DFT results

A substitutional Pb impurity at the Ga site in KGaPo2 (I4/mcm, no. 140) (substitution level 1/8) was studied in r²SCAN+rVV10 (remark: doubtful), where its net spin moment of the cell equals 0.500 μB and its largest spin moment on one atom equals 0.048 μB.
A substitutional Si impurity at the Bi site in KLi6BiO6 (R-3m, no. 166) (substitution level 1/4) was studied in AM05, where its net spin moment of the cell equals 1 μB and its largest spin moment on one atom equals 0.142 μB.
A substitutional I impurity at the S site (site 2 of 3) in Sr2SiS4 (P21/m, no. 11) (substitution level 1/16) was studied in PBEsol+D3(BJ), where its net spin moment of the cell equals 1 μB and its largest spin moment on one atom equals 0.202 μB.
A neutral K-site vacancy in KPbIrH6 (P3m1, no. 156) (72-atom simulation cell) was studied in LAK, where its net spin moment of the cell equals 1 μB and its largest spin moment on one atom equals 0.173 μB.
A neutral Ba-site vacancy (10-fold site) in NaBa2Ni3O6 (Fmmm, no. 69) (24-atom simulation cell) was studied in r²SCAN, where its net spin moment of the cell equals 4 μB and its largest spin moment on one atom equals 0.597 μB.
V substituting for Ta in HfTaSnSe6 (P3m1) (1 in 4) was studied in rev-vdW-DF2, where its net spin moment of the cell equals 2.657 μB and its largest spin moment on one atom equals 1.902 μB.
A neutral Cs-site vacancy in CsCO3 (R-3c, no. 167) (40-atom simulation cell) was studied in r²SCAN (remark: doubtful: the moment doesn't fit the electron count, so bands are partly filled on this k-mesh), where its net spin moment of the cell equals 3.265 μB and its largest spin moment on one atom equals 0.246 μB.
A substitutional Cl impurity at the O site (site 1 of 4) in mullite-type Bi2Fe4O9 (substitution level 1/18) was studied in LDA (remark: not the ground state; doubtful: the moment doesn't fit the electron count, so bands are partly filled on this k-mesh), where its net spin moment of the cell equals 38.89 μB and its largest spin moment on one atom equals 4.106 μB.
Within LDA, a substitutional N impurity at the O site (next to 2 Mo) in MoO3 (molybdenum(VI) oxide) (Pnna, no. 52) (substitution level 1/24) is found to have a net spin moment of the cell of 1 μB and a largest spin moment on one atom of 0.760 μB.
Within LDA, a substitutional Br impurity at the Cl site (2-fold site) in H8CdCuO4Cl4 (P-1, no. 2) (substitution level 1/12) (remark: doubtful: the run may have ended in a false, metastable or unconverged electronic or spin state) is found to have a net spin moment of the cell of 0.980 μB.
A substitutional Te impurity at the I site in SrAcO2I (I4mm, no. 107) (substitution level 1/5) was studied in LDA, where its net spin moment of the cell equals 1 μB and its largest spin moment on one atom equals 0.372 μB.
Within LDA, a substitutional Sc impurity at the Mg site in magnesium metasilicate post-perovskite (Cmcm, no. 63) (substitution level 1/6) is found to have a net spin moment of the cell of 0.959 μB and a largest spin moment on one atom of 0.648 μB.
Within GGA-PBEsol, a neutral Fr-site vacancy in FrNbOBr4 (C2, no. 5) (35-atom simulation cell) is found to have a net spin moment of the cell of 1 μB and a largest spin moment on one atom of 0.385 μB.
Within r²SCAN, a substitutional Pb impurity at the Na site (site 1 of 2) in Na2LiTlCl6 (R3, no. 146) (substitution level 1/6) is found to have a net spin moment of the cell of 1 μB and a largest spin moment on one atom of 0.311 μB.
Neutral Cu at an interstitial site in Zn3Se2Te (P3m1, no. 156) (24-atom simulation cell) was studied in revTPSS (remark: doubtful), where its net spin moment of the cell equals 0.003 μB and its largest spin moment on one atom equals 0.000 μB.
A substitutional Mo impurity at the Ni site in hexagonal perovskite barium nickelate (substitution level 1/6) was studied in GGA-PBEsol, where its net spin moment of the cell equals 2 μB and its largest spin moment on one atom equals 0.623 μB.
A neutral O interstitial in Fe2Pd3Ni3 (Pmmm) (32-atom cell) was studied in HSE, where its net spin moment of the cell equals 42.29 μB and its largest spin moment on one atom equals 3.625 μB.
A substitutional Sc impurity at the vanadium site in indium vanadate-V (substitution level 1/4) was studied in rev-vdW-DF2+U, where its net spin moment of the cell equals 0.000 μB and its largest spin moment on one atom equals 0.000 μB.
Within rVV10, a substitutional As impurity at the C site in Y2CBr2 (R-3m, no. 166) (substitution level 1/7) (remark: doubtful) is found to have a net spin moment of the cell of 0.280 μB and a largest spin moment on one atom of 0.009 μB.
A neutral S vacancy (site 5 of 9) in Hf3Zr2S9Se (P3m1) (45-atom cell) was studied in rVV10 (remark: doubtful: the moment doesn't fit the electron count, so bands are partly filled on this k-mesh), where its net spin moment of the cell equals 1.56 μB and its largest spin moment on one atom equals 0.239 μB.
Within GGA-PBEsol, a neutral Ge-site vacancy (site 9 of 9) in ordered Sn0.4375Ge0.5625 (P3m1, no. 156) (48-atom simulation cell) (remark: doubtful) is found to have a net spin moment of the cell of 0.168 μB and a largest spin moment on one atom of 0.016 μB.
Within r²SCAN, a neutral In vacancy (site 1 of 2) in In2Ga2Al3N7 (R3m) (42-atom cell) is found to have a net spin moment of the cell of 3 μB and a largest spin moment on one atom of 0.589 μB.
Within r²SCAN+D3(BJ)-ATM, a substitutional Li impurity at the Mg site in MgVI4 (R-3m, no. 166) (substitution level 1/4) (remark: doubtful: the moment doesn't fit the electron count, so bands are partly filled on this k-mesh) is found to have a net spin moment of the cell of 11.19 μB and a largest spin moment on one atom of 2.734 μB.
Within GGA-PBEsol, a substitutional N impurity at the O site in Ba2RuFeO6 (Fm-3m, no. 225) (substitution level 1/24) (remark: not the ground state; doubtful: the cells may be in different spin or electronic states, so their differences needn't come from the stated change) is found to have a net spin moment of the cell of 21.67 μB.
Sb substituting for Se in SrGa2Se2Te2 (Cccm) (1 in 8) was studied in r²SCAN, where its net spin moment of the cell equals 1 μB and its largest spin moment on one atom equals 0.319 μB.
P substituting for S (next to 2 Cd and 2 Hg) in Cd2HgZnS4 (P-4m2) (1 in 16) was studied in GGA-PBEsol (remark: doubtful), where its net spin moment of the cell equals 0.333 μB and its largest spin moment on one atom equals 0.064 μB.
A neutral As-site vacancy in ordered In0.25Al0.75As0.5Sb0.5 (Cmm2, no. 35) (32-atom simulation cell) was studied in HSE (remark: doubtful), where its net spin moment of the cell equals 0.500 μB and its largest spin moment on one atom equals 0.038 μB.
A neutral Mg-site vacancy (site 3 of 4) in ordered Mg0.875Zn0.125O (Pmmm, no. 47) (32-atom simulation cell) was studied in LDA (remark: doubtful: the moment doesn't fit the electron count, so bands are partly filled on this k-mesh), where its net spin moment of the cell equals 1.261 μB and its largest spin moment on one atom equals 0.178 μB.
Within r²SCAN+rVV10, a substitutional Te impurity at the Si site in C40 chromium disilicide (P6222, no. 180) (substitution level 1/18) is found to have a net spin moment of the cell of 2 μB and a largest spin moment on one atom of 0.670 μB.
Within PBE0, a substitutional H impurity at the O site (next to 4 La) in lanthanum stannate pyrochlore (substitution level 1/28) (remark: doubtful) is found to have a net spin moment of the cell of 0.500 μB and a largest spin moment on one atom of 0.032 μB.
A substitutional Te impurity at the Br site in ordered ScSBr0.5I0.5 (Pmm2, no. 25) (substitution level 1/4) was studied in LDA, where its net spin moment of the cell equals 1 μB and its largest spin moment on one atom equals 0.357 μB.
A substitutional Se impurity at the O site in Sr4NiO6 (R-3c, no. 167) (8.33% Se substitution) was studied in r²SCAN+rVV10 (remark: doubtful: the moment doesn't fit the electron count, so bands are partly filled on this k-mesh), where its net spin moment of the cell equals 0.666 μB and its largest spin moment on one atom equals 0.397 μB.